Simulation summary

Task: estimate the ωB97M-V//r²SCAN+rVV10 result for Hf(OEt)4 adsorbed on amorphous SiO2 with 4.1 OH per nm² (coverage 0.34 per nm², reacted: split into HfC6H15O3 (on O) and C2H5O (on Si), 1 Hf-O bond opened) (remark: the same calculation in r2SCAN+rVV10 missed its lab check; one small patch, and a learned potential made the glass; counts from the monomer, though the vapour can be largely dimers; the surface is metastable, as it has a lower form; other products may be lower).
Answer: reactive adsorption energy from the gas (negative if exothermic) -2.04 eV

Task: estimate the rev-vdW-DF2 result for cyclo[C(CH2CH3)(SiH2)CHCHCHCH](ad) → C2H5C5H4(ad) + SiH2(ad) on NiSi(111) (Ni/Si termination) (remark: not checked against measurements).
Answer: reaction energy (each species adsorbed separately) -0.72 eV

Q: What does r²SCAN+rVV10 give for an O atom (in CH3O3S; bonded to S, and to 2 Mo of the surface) of reacted MeSO3H (split into CH3O3S (on Mo) and H (on O)) on Mo(110), with half a layer of O in threefold hollows (2×1) (coverage 0.89 per nm²) (remark: other products may be lower)?
A: The bond length O-S is 1.52 Å, the shortest bond length O-Mo (to the surface) is 2.24 Å, the longest bond length O-Mo (to the surface) is 2.34 Å and the height above the adsorbate-free surface's top heavy atom is 0.8 Å.

Q: What does HSE06 on r²SCAN geometries give for an O atom (bonded to 2 In and 1 Zn; 2.47 Å from the defect) at an O vacancy holding one H (charge -1; as H on metal; the missing O was bonded to 3 In and 1 Zn; nearest metals In at 1.7 Å, Zn at 2.0 Å, In at 2.5 Å, In at 2.7 Å and In at 2.8 Å) in amorphous InGaZnO4 with a low mass density of 5.53 g cm⁻³ (remark: such values missed their lab check; a learned potential made the glass; it may ionize in a larger cell; metals trap two of the electrons, and in HSE06 such forms are almost never as stable as charge +1)?
A: The quadrupole coupling C_Q of ¹⁷O is 4.29 MHz.

Task: estimate the CCSD(T)//ωB97X-D3(BJ) result for the gas-phase ligand exchange SiF4 + Al(CH3)2Cl → SiClF3 + Al(CH3)2F (remark: not checked against measurements).
Answer: transition-state enthalpy at 298 K (relative to the separated reactants, singlet path, step 2 of 2) 22.3 kJ/mol

Q: What does r²SCAN+rVV10 give for hexagonal MoS2 [P63/mmc] (polytype 2H, tensile axis [2-1-10], other σ_ij = 0) (remark: the structure may change to another form before the highest stress)?
A: The transverse strain (perpendicular to the load and to [0001], at 20% tensile strain) is -7.9 %, the transverse strain (perpendicular to the load and to [0001], at 22.5% tensile strain) is -9.7 % and the transverse strain (perpendicular to the load and to [0001], at 25% tensile strain) is -11.9 %.

Q: What does ωB97M-V/SMD//B3LYP-D4 give for the aqueous Si(OSiH3)3-OH + HF2⁻ reaction (Si–O cleavage, SiO2 cluster model) (3 extra explicit H2O, [etchant] = 1 M, associative pathway) (remark: this method missed its lab check)?
A: The Gibbs energy barrier at 25 °C (largest rise from the reactants or any minimum reached first) is 46.6 kJ/mol, the log10 of the Eyring rate per bond in s⁻¹ (25 °C, 1 mol/L of etchant) is 4.6 and the log10 of the second-order Eyring rate constant per bond in L mol⁻¹ s⁻¹ (25 °C, dilute limit) is 4.6.

Task: estimate the B2GP-PLYP-D3(BJ)//ωB97X-D3(BJ) result for the gas-phase dissociative ionization e⁻ + SiH → Si + H⁺ + 2 e⁻ (remark: not checked against measurements).
Answer: thermochemical threshold energy at 0 K 16.57 eV

Task: estimate the r²SCAN+rVV10 result for wurtzite AlN co-doped with Zn (8.33% of cation sites) and Si (8.33% of cation sites) ((0001) film, -3% biaxial strain, one Al40Zn4Si4N48 SQS) (remark: not checked against measurements).
Answer: lattice constant a 3.008 Å and lattice constant c 5.069 Å

Q: What does r2SCAN give for cubic Al [Fm-3m] (constant hydrostatic P = 4 GPa, tension ∥ [111], other σ_ij relaxed, σ and ε referenced to the state under P alone) (remark: past the first instability in r2SCAN)?
A: The volume change (at 17.5% tensile strain) is 11.0 %, the volume change (at 20% tensile strain) is 12.9 %, the volume change (at 22.5% tensile strain) is 14.8 %, the volume change (at 25% tensile strain) is 16.7 %, the volume change (at 27.5% tensile strain) is 18.7 % and the volume change (at 30% tensile strain) is 20.6 %.

Task: estimate the HSE06 on r²SCAN geometries result for an H atom (of a hydroxyl; nearest O at 1.005 and 1.65 Å; its O has Ga at 1.86 Å (which has 4 O), Zn at 1.91 Å (4 O)) at interstitial H (charge +1; as a hydroxyl; nearest metals Zn at 2.4 Å, Ga at 2.5 Å, Zn at 2.6 Å, Zn at 2.8 Å and Zn at 2.9 Å) in amorphous In-Ga-Zn oxide (In:Ga:Zn = 1:3:6) (remark: such values missed their lab check, which had only other elements; a learned potential made the glass).
Answer: quadrupole coupling C_Q of ²H 0.181 MHz and field-gradient asymmetry η 0.11

Task: estimate the HSE06 (partly with r²SCAN force constants) + T-matrix and Boltzmann transport result for a platinum-for-aluminum substitution in wurtzite AlN [P63mc] (charge state -3, off-center Pt, free-carrier scattering neglected, defect concentration 1×10²⁰ cm⁻³) (remark: the same calculation in r2SCAN missed its lab check on dopants that give free carriers; the defect's scattering is probably a little low).
Answer: lattice thermal conductivity at 300 K (perpendicular to c) 74.8 W/(m K) and lattice thermal conductivity at 300 K (along c) 84.5 W/(m K)

Q: What does RPBE give for Ti ad-cluster of 4 atoms on Ru(0001) (most stable cluster geometry obtained, surface reaction not included) (remark: the same calculation in r2SCAN+rVV10 missed its lab check)?
A: The binding energy per atom against isolated adatoms (positive if bound) is -0.09 eV, the energy to detach one atom as an isolated adatom is -0.27 eV, the energy per atom relative to the bulk metal is -0.71 eV, the binding energy per atom against free atoms (positive if bound) is 5.52 eV and the energy to split into adsorbed clusters of 2 and 2 atoms is -0.15 eV.

Q: What does harmonic transition-state theory on optB88-vdW//rev-vdW-DF2 give for the reaction RuCl(CO)3* → Ru(CO)3* + Cl* on Ru/Si-terminated CsCl-type RuSi(110) (remark: the same calculation in rev-vdW-DF2 missed its lab check on barriers)?
A: The log10 of the forward rate constant in s⁻¹ (200 °C) is 7.3, the log10 of the forward rate constant in s⁻¹ (300 °C) is 8.4, the log10 of the forward rate constant in s⁻¹ (400 °C) is 9.2 and the log10 of the backward rate constant in s⁻¹ (300 °C, per site at unit coverages) is 8.3.

Task: estimate the r²SCAN+rVV10 result for lone cesium atom on a free-standing one-layer 1H-MoSe2 membrane with one vacant Se column (two Se atoms missing) (as adsorbed) (remark: this method missed its lab check).
Answer: distance from the sheet's mid-plane 3.77 Å

Q: What does r2SCAN give for nickel interstitial in hydrogenated silicon nitride glass (SiN:H), 20 at.% hydrogen (charge state +3, averaged over the lowest-energy site in each cell) (remark: the glass is a bond-switching model; charge or spin leaves the guest in some cells; the guest binds to a flaw of the glass in some cells)?
A: The Bader charge of Ni is 0.94 e and the net spin moment is 1 μB.

Task: estimate the r²SCAN + spin-orbit coupling result for hexagonal ZrRuAs (at the r2SCAN equilibrium geometry).
Answer: ballistic conductance per area (across the (0001) plane) 0.704 ×10¹⁵ S/m², ballistic conductance per area (across the (10-10) plane) 0.257 ×10¹⁵ S/m², ballistic conductance per area (across the (11-20) plane) 0.256 ×10¹⁵ S/m² and ballistic conductance per area (across the (10-11) plane) 0.611 ×10¹⁵ S/m²

Task: estimate the PBE0-D3(BJ) result for gaseous Pb(NMe2).
Answer: Pb-N distance (centre to ligand) 2.125 Å, intrinsic atomic orbital charge on the central Pb 0.27 e and Bader charge on the central Pb 0.47 e

Q: What does DD-PBE0 give for amorphous indium gallium oxide (In:Ga = 1:1 in atomic ratio) with interstitial hydrogen (sample-averaged, Fermi level at the conduction band minimum (n-type limit), ½H2 reference) (remark: a learned potential made the glass; not checked against measurements)?
A: The formation energy at the most stable site (charge +1) is -0.78 eV and the formation energy at the most stable site (charge -1, counting only the hydride at -1) is 0.49 eV.

Q: What does LDA give for Lu-doped wurtzite GaN with Lu on 25% of cation sites (no applied stress, one SQS realization with cell contents Ga36Lu12N48, uniformly poled (one domain)) (remark: not checked against measurements)?
A: The elastic constant C11 is 283 GPa, the elastic constant C12 is 139 GPa, the elastic constant C13 is 123 GPa, the elastic constant C33 is 261 GPa and the elastic constant C44 is 75 GPa.

Task: estimate the HSE06 result for Si on Hf's site next to a vacancy of O in monoclinic HfO2 [P21/c] (in its lowest form at each charge) (remark: its two charges lie on unlike sites or axes; not checked against measurements).
Answer: transition level above valence band (+2/0) 4.01 eV, pressure coefficient of the transition level's height above the valence band (+2/0) 12 meV/GPa and pressure coefficient of the transition level's depth below the conduction band (+2/0) -12 meV/GPa

Task: estimate the ωB97M-V//ωB97X-D3(BJ) result for the gas-phase dissociation Mo(NtBu)(NH2) → Mo(NH2) + NtBu (remark: not checked against measurements; a structure keeps a stray imaginary mode).
Answer: bond dissociation energy at 0 K 4.55 eV

Q: What does r²SCAN-D4//ωB97X-D3(BJ) give for gas-phase negative ion formation via e⁻ + SnOF2 → SnOF + F⁻ (remark: not checked against measurements)?
A: The thermochemical threshold energy at 0 K is 0.44 eV.

Q: What does ωB97M-V/SMD//B3LYP-D4 with 12 explicit outer waters give for the aqueous half-reaction [VO(OH)2(H2O)2] + H2O + H⁺ + e⁻ ⇌ [V(OH)3(H2O)3] (remark: the method's mean absolute error on like measurements is 0.19 V)?
A: The standard reduction potential vs SHE is 0.53 V.